[DFT (PBEsol)] tetragonal Cu2AlBS4 (I-4), (001) in-plane biaxial strain of +0.8%: total energy per atom referenced to zero strain = 0.819 meV per atom, mean biaxial stress (tension positive) = 1.027 GPa
[DFT (PBEsol)] trigonal CaTiTeO6 (P312): calculated band gap = 2.51 eV